Simulation summary

Compound; System; Method; Remark; Result
amorphous InGaZnO4 (cooled at 3 K/ps); "O atom (bonded to 1 In and 2 Ga; 3.15 Å from the defect) at interstitial H (charge +1; as a hydroxyl; nearest metals Zn at 2.4 Å, In at 2.6 Å, In at 2.7 Å, In at 2.8 Å and In at 2.8 Å)"; HSE06 on r²SCAN geometries; "such values missed their lab check; a learned potential made the glass"; ¹⁷O quadrupole coupling constant (C_Q) 4.56 MHz
gas-phase dissociative electron attachment e⁻ + MeSO3H → CH3SO2⁻ + OH; parent molecule: methanesulfonic acid; PBE0-D3(BJ)//ωB97X-D3(BJ); not checked against measurements; minimum energy thermochemically required for the reaction at 0 K 1.36 eV
oxygen vacancy near the a-HfO2/a-In3GaZn2O8 interface; 0.4 Å into the amorphous HfO2 from interface 1, at a site bonded to 2 Hf + 1 In + 1 Zn; HISS; "one site in one model; a metastable level in HSE06; includes a wider rearrangement of the stack; not converged with the cell's size; a lower structure may be missing; the same calculation in HSE06 missed its lab check"; (+2/+1) charge transition level above the a-In3GaZn2O8 VBM 3.07 eV
monoclinic P21/c Hf0.5Zr0.5O2 with 3.12% cation-site Ca doping and 1.56% of O sites vacant for charge compensation; clamped to the polar phase's (001) plane at +2% biaxial strain, in its own lowest orientation, one quasi-random Zr16Hf15CaO63 cell; DFT (LDA); not checked against measurements; "shortest axis of the pseudocubic unit cell 5.101 Å; intermediate pseudocubic lattice parameter 5.102 Å; length of the longest pseudocubic cell edge 5.303 Å"
zircon-type ZrSiO4; O vacancy, charge -1, spin 1/2, about Cs symmetry, nucleus: Zr with 7 O at 2.11 to 2.29 Å, 3.56 Å from the atom with the most spin; hybrid DFT (HSE06); "hardly checked against measurements for such a metal; much of the isotropic part may be the PAW potential's error; the isotropic part is numerically unsure by about 3 MHz; the orbital term is left out, and may be large; the isotropic part lacks core polarization"; "⁹¹Zr hyperfine interaction tensor eigenvalue closest to zero 4.52 MHz; intermediate-magnitude principal value of the ⁹¹Zr hyperfine tensor 4.60 MHz; largest-magnitude principal value of the ⁹¹Zr hyperfine tensor 6.51 MHz"
La,Al-codoped polar orthorhombic (Pca2_1) Hf0.5Zr0.5O2 with La on 3.12% and Al on 3.12% of the cation sites and compensating vacancies on 1.56% of the O sites; stress-free, one quasi-random Hf15Zr15LaAlO63 cell; DFT (r2SCAN); not checked against measurements; mean high-frequency relative permittivity 4.83
amorphous indium zinc oxide with an atomic In:Zn ratio of 1:5; "In atom (neighbours O at 2.09, 2.09, 2.10, 2.19 and 2.51 Å; nearest metal Zn at 3.16 Å; 4.92 Å from the defect) at an O vacancy (charge +1; the missing O was bonded to 2 In and 2 Zn; nearest metals In at 2.0 Å, Zn at 2.1 Å, In at 2.5 Å, Zn at 2.6 Å and Zn at 3.4 Å)"; LAK on r²SCAN geometries; "a learned potential made the glass; it may ionize in a larger cell; this form is never the stable one in HSE06"; "s-like net spin within the atom's PAW radius 0.003 electrons; p spin population ρ_p inside the atom's PAW sphere 0.001 electrons; d-orbital spin population in the atom's PAW sphere 0.000 electrons"
amorphous SiO2 surface with 4.1 OH groups per nm²; band of the antisymmetric deformation of CH3 bonded to N (4 modes per cell) at the reacting site before the step O-H* + O-SiMe2(NMe2)* → (O)2SiMe2* + HNMe2 (earlier: SiMe2(NMe2)2 binds at O-H and loses NMe2 as HNMe2), 1.5 nm² cell; rev-vdW-DF2; "such values missed their lab check in r2SCAN+rVV10; one small patch, and a learned potential made the glass"; intensity-weighted mean harmonic frequency 1449 cm-1